First-principles data

formula	symmetry	system	method	remark	result
Ti2ZnAl3	-	(100) film, ~8 Å thick, indexed on the ordered crystal's axes, outermost Al replaced by Sn	HSE06	-	DOS within ~0.2 eV of E_F 0.415 states/eV per atom
HfSbTe	Immm, No. 71	(100) surface plane, slab thickness = 9.6 Å	HSE06	-	DOS within ~0.2 eV of E_F 0.087 states/eV per atom
Li2CdGe	Fm-3m, No. 225	(110) surface plane, slab thickness = 4.5 Å	r2SCAN	-	DOS within ~0.2 eV of E_F 0.278 states/eV per atom
TiIrZn2	F-43m, No. 216	-	HISS+SOC	-	DOS within ~0.2 eV of E_F 0.559 states/eV per atom; Fermi-surface average of v_F 4.256 10⁵ m/s
RhCo2Ni	I4/mmm, No. 139	-	vdW-DF2	-	DOS within ~0.2 eV of E_F 1.328 states/eV per atom; Fermi-surface average of v_F 2.359 10⁵ m/s; electron spin polarization in an energy window around E_F -52.86 %; maximum local spin moment 1.711 μ_B
RuRhCoAl	P3m1, No. 156	(11-20) surface plane, slab thickness = 4.1 Å	HISS	-	DOS within ~0.2 eV of E_F 0.228 states/eV per atom; electron spin polarization in an energy window around E_F 47.99 %; maximum local spin moment 2.305 μ_B
Nb3Se2	I4/mmm, No. 139	sheet, 1 monolayer	rVV10	-	DOS within ~0.2 eV of E_F 0.402 states/eV per atom
BaCaZn	C2/m, No. 12	-	SCAN+rVV10	-	DOS within ~0.2 eV of E_F 1.132 states/eV per atom
TiVAs	P4/nmm, No. 129	(100) surface plane, slab thickness = 8.9 Å	r2SCAN+D3(BJ)+SOC	-	DOS within ~0.2 eV of E_F 0.722 states/eV per atom
La2Rh2Pd	P4/mbm, No. 127	(101) surface plane, slab thickness = 12.0 Å	HISS	-	DOS within ~0.2 eV of E_F 0.273 states/eV per atom
TaCo4Al3	I4/mmm, No. 139	(100) surface plane, slab thickness = 4.1 Å	PBEsol+SOC	-	DOS within ~0.2 eV of E_F 0.942 states/eV per atom; maximum local spin moment 0.000 μ_B
CaBi	P4/mmm	(110) surface, 7.9 Å film	r2SCAN+D3(BJ)	doubtful	DOS within ~0.2 eV of E_F 0.871 states/eV per atom
TiPtNiZn	I-4m2, No. 119	-	r2SCAN	doubtful: the average over energy may be far from the value at the Fermi level itself, and can even change the other way	DOS within ~0.2 eV of E_F 0.432 states/eV per atom
Pt2NiZn	I4/mmm, No. 139	(100) surface plane, slab thickness = 5.8 Å	AM05	-	DOS within ~0.2 eV of E_F 1.085 states/eV per atom; electron spin polarization in an energy window around E_F -37.40 %; maximum local spin moment 0.606 μ_B
Mn4Co3Ni	I4/mmm, No. 139	(100) surface plane, slab thickness = 4.0 Å	r2SCAN	-	DOS within ~0.2 eV of E_F 0.576 states/eV per atom; maximum local spin moment 3.721 μ_B
PtAu3	Pmmm	(110) surface, 11.6 Å film	HSE06	-	DOS within ~0.2 eV of E_F 0.261 states/eV per atom
Co2ZnAl3	P4/mmm, No. 123	(101) surface plane, slab thickness = 10.9 Å	optB86b-vdW	-	DOS within ~0.2 eV of E_F 0.579 states/eV per atom; electron spin polarization in an energy window around E_F -0.43 %; maximum local spin moment 0.459 μ_B
Pt5Al	P-62m, No. 189	-	r2SCAN+SOC	-	DOS within ~0.2 eV of E_F 0.823 states/eV per atom
TaCu2Al	P4mm, No. 99	-	HSE06	-	DOS within ~0.2 eV of E_F 0.297 states/eV per atom; Fermi-surface average of v_F 7.246 10⁵ m/s
Sc4Zr5	I4/mmm, No. 139	(110) surface plane, slab thickness = 13.5 Å	HISS	-	DOS within ~0.2 eV of E_F 0.855 states/eV per atom
Ba2IrO4	I4/mmm	(001) surface, 19.8 Å film	LDA	-	DOS within ~0.2 eV of E_F 0.548 states/eV per atom
YZrSe3	P21/m, No. 11	(010) surface plane, slab thickness = 5.7 Å	HSE06	-	DOS within ~0.2 eV of E_F 0.313 states/eV per atom
Ta4CoSi	I422, No. 97	(100) surface plane, slab thickness = 6.1 Å	PBEsol	-	DOS within ~0.2 eV of E_F 1.176 states/eV per atom
CaY2Cu6	P6/mmm	(10-10) surface, 6.3 Å film	SG4	doubtful	DOS within ~0.2 eV of E_F 0.746 states/eV per atom